{"compound": "BiGeTe₃", "space_group": "P-31m", "system": "elements: Ge and Te", "method": "r²SCAN", "energy of the cheapest swap of Ge and Te [eV]": 2.85}